First-principles data

Dy<sub>2</sub>MnPdO<sub>6</sub> (P2<sub>1</sub>/c) was studied in Boltzmann equation in r²SCAN+U, where its proportion of κ<sub>lat</sub> carried by intermode tunnelling at 300 K calculated with r2SCAN+U equals 7.27 % and its r2SCAN+U average phonon linewidth-to-frequency ratio at 300 K equals 2.1 %.
InSCl (Pmmn) was studied in r²SCAN+rVV10, where its ΔH<sub>f</sub> equals -1.07 eV per atom.
Within r²SCAN+U, RaCu(AsO<sub>4</sub>)F (P2<sub>1</sub>2<sub>1</sub>2<sub>1</sub>) is found to have a V/N of 14.4 Å³ per atom.
ScInTe<sub>3</sub> (R3m) was studied in G₀W₀@r²SCAN, before the exciton, where its one-shot GW bandgap before subtracting the exciton binding energy equals 1.52 eV.
Within HSE06, on the structure from r²SCAN+rVV10, of the electrons alone, at long wavelengths, chalcopyrite ZnGeP<sub>2</sub> is found to have an index of refraction calculated with HSE06 of 3.104 and an optical birefringence from the HSE06 hybrid functional of 0.032. In the lab, ZnGeP2 (I-42d) shows a refractive index of 3.09 (chalcopyrite) and a size of the birefringence of 0.04 (at 10600 nm).
Cd<sub>3</sub>ZnTe<sub>4</sub> (I-42m) was studied in r²SCAN+rVV10, where its κ<sub>lat</sub> along the a axis at 300 K from the phonon Boltzmann equation in r2SCAN equals 4.40 W/m·K, its lattice thermal cond. κ<sub>latt</sub> ∥ b (T = 300 K, r2SCAN, Boltzmann eq.) equals 4.40 W/m·K, its c-axis lattice thermal conductivity at 300 K from the Boltzmann transport equation with r2SCAN equals 3.93 W/m·K, its phonon mean free path at 50% cumulative lattice thermal conductivity at 300 K (BTE, r2SCAN) equals 128.1 nm, its lattice contribution to the thermal conductivity at 300 K (directional average, single isotope per element, r2SCAN + BTE) equals 4.29 W/m·K and its fractional four-phonon contribution to the inverse lifetime of heat-carrying phonons at 300 K from Boltzmann transport theory at the r2SCAN level equals 26.2 %.
The (21-31) surface of TlAsF6 (R-3) was studied in r²SCAN+rVV10, where its surface energy γ equals 0.26 J/m2.
Within r2SCAN, HfZrN2 (P4/mmm) is found to have a modulus of rigidity (G) of 163 GPa and a modulus of elasticity in tension of 409 GPa.
BaZn<sub>2</sub>(PO<sub>4</sub>)<sub>2</sub> (P2<sub>1</sub>/c) (temperature: 300, mass of: Ba, mass: 40.1) was studied in Boltzmann equation in r²SCAN, with Ba's mass set to 40.1, where its r²SCAN BTE mode-averaged phonon linewidth normalized by frequency at 300 K with mass substitution on one element equals 4.78 %, its coherence fraction κ<sub>C</sub>/(κ<sub>P</sub> + κ<sub>C</sub>) at 300 K from r2SCAN BTE calculations with one element's mass modified equals 32.98 %, its four-phonon scattering fraction for heat-carrying modes at 300 K from the Boltzmann transport equation with r2SCAN and an altered atomic mass for one element equals 33.9 % and its κ-weighted median phonon MFP at 300 K with mass substitution on one element (Boltzmann transport, r2SCAN meta-GGA) equals 19.8 nm.
Within r²SCANh, Ti<sub>2</sub>SnO<sub>6</sub> (P-31m) is found to have a V/N of 10.7 Å³ per atom.
Within HSE06, Hf<sub>3</sub>TiO<sub>8</sub> (P-1) is found to have a theoretical VBM–CBM gap of 4.59 eV.
Within r2SCAN, pyrite-type SiP<sub>2</sub> (Pa-3) is found to have a B<sub>0</sub> of 120 GPa. Measurements on SiP2 (phase not stated) find a bulk modulus of 128.4 GPa (298 K).
Within r2SCAN, Nd<sub>5</sub>Bi<sub>4</sub>Te (I4/m) is found to have an electron-phonon resistivity at 300 K of 28.9 μΩ cm.
Within Boltzmann equation in r²SCAN, with Ga's mass set to 114.8, Sc<sub>3</sub>GaS<sub>6</sub> (R3) (temperature: 300, mass of: Ga, mass: 114.8) is found to have a coherence fraction κ<sub>C</sub>/(κ<sub>P</sub> + κ<sub>C</sub>) at 300 K from r2SCAN BTE calculations with one element's mass modified of 33.00 %, a four-phonon scattering fraction for heat-carrying modes at 300 K from the Boltzmann transport equation with r2SCAN and an altered atomic mass for one element of 18.0 %, a κ-weighted median phonon MFP at 300 K with mass substitution on one element (Boltzmann transport, r2SCAN meta-GGA) of 12.6 nm, a κ<sub>ph</sub>,a (300 K, r2SCAN BTE, modified mass for one atomic species) of 1.17 W/m·K, a κ<sub>L</sub> along b at 300 K (r2SCAN, phonon BTE, modified mass for one element) of 1.17 W/m·K and a κ<sub>ph</sub> ∥ c (300 K, phonon BTE, DFT-r2SCAN, modified mass for one element) of 1.28 W/m·K.
Sc<sub>2</sub>ZrN<sub>3</sub> (Immm) was studied in r2SCAN, where its minimum plasma frequency over polarization directions equals 5.47 eV, its plasma frequency anisotropy ω<sub>p</sub>,mid/ω<sub>p</sub>,max along the principal axes equals 1, its total solar absorptance of a smooth, flat surface equals 41 %, its daylight transmittance at a film thickness of 10 nm equals 94 %, its plasmonic FOM (−Re ε/Im ε) at 633 nm equals 1.19 and its reflectivity R(λ = 633 nm) equals 51 %.
Within r2SCAN, TbV4Fe8 (I4/mmm) (remark: 4f moments left out) is found to have a net magnetic moment μ of 0.85 μB/atom.
Within r²SCAN, from the Fermi surface, Ta3B4 (Immm) is found to have an average plasma frequency ω<sub>p</sub> of 5.98 eV.
Within r2SCAN, a Ba<sub>4</sub>ZnO(100) slab (Cmcm) is found to have a work function of 2.28 eV.
Within mBJ, Sc<sub>2</sub>ZrTe<sub>4</sub> (C2/m) is found to have a band gap calculated with the modified Becke–Johnson potential of 0.00 eV.
Within r2SCAN, Sn<sub>4</sub>GeTe<sub>4</sub>Se (R3m) (gap: own, wavelength: 589, thickness: 500) is found to have a theoretical absorption onset relative to the band gap of 0.27 eV, a theoretical Kane energy at the minimum direct band gap of 1.11 eV, a refractive index n (λ = 589 nm) of 6.00 and a double refraction for 589 nm light of 0.348.
Within r2SCAN, Ag<sub>2</sub>CdSiS<sub>4</sub> (I-42m) is found to have a V/N of 22.2 Å³ per atom.
Within r2SCAN, Mg2SnSiAs4 (I-4) is found to have a V/N of 25.4 Å³ per atom.
Within HSE06+D3, Si2Te (Cmcm) is found to have a theoretical VBM–CBM gap of 0.00 eV.
Within r²SCAN0, Lu<sub>2</sub>CdO<sub>4</sub> (Fd-3m) is found to have a total (electronic + ionic) dielectric constant of 12.1.
Within r²SCAN+rVV10, a SiAs<sub>2</sub>Te<sub>4</sub>(0001) slab (R-3m) is found to have an E<sub>vac</sub> − E<sub>VBM</sub> of 4.54 eV.
Y<sub>3</sub>Se<sub>3</sub>S (I4<sub>1</sub>32) was studied in r2SCAN, where its optical transmission window width above the lowest-energy plasmon equals 0.00 eV, its photon-energy span of the hyperbolic band equals 0.00 eV, its metric chroma (C*) equals 15, its CIE L* equals 47, its CIELAB red–green component equals -4 and its CIELAB b* equals -14.
Li<sub>13</sub>Ag<sub>3</sub> (Pm-3m) was studied in r2SCAN, where its net magnetic moment μ equals 0.00 μB/atom.
ZnTe (F-43m) was studied in r2SCAN, where its ε<sub>∞</sub> equals 7.84, its lowest zone-center optical phonon frequency equals 176 cm⁻¹, its highest Γ-point phonon frequency including LO–TO splitting equals 204 cm⁻¹ and its average frequency ω<sub>avg</sub> of the polar lattice vibrations equals 176 cm⁻¹. Experimentally, ZnTe (F-43m) has an electronic permittivity of 7.3 (optical dielectric constant).
Sr6CdZr(BO3)6 (R-3) was studied in HSE06, where its theoretical min. direct gap equals 5.86 eV, its density ρ equals 4.39 g/cc and its E<sub>compound</sub> − E<sub>competing</sub> phases equals 4 meV per atom.
Within Meep, on r²SCAN with the gap of HSE06, Tb<sub>2</sub>(CN<sub>2</sub>)NBr (Cmmm) is found to have an extinction ratio of the wire grid at 248 nm of 13.8 dB and a WGP transmittance at 248 nm of 57 %.
Within isotropic Eliashberg theory in r²SCAN, Lu<sub>3</sub>P<sub>2</sub>Se (P-3m1) is found to have an isotropic Eliashberg T<sub>c</sub> (r2SCAN) of 0.0 K.
Within r2SCAN, Mn<sub>2</sub>FeSi (F-43m) (wavelength: 633, thickness: 10) is found to have a CIELAB b* of 3, a metric chroma (C*) of 4, a total solar absorptance of a smooth, flat surface of 46 %, a daylight transmittance at a film thickness of 10 nm of 16 %, a photon-energy span of the hyperbolic band of 0.00 eV and a variation of reflectance R with polarisation at 633 nm of 0 points.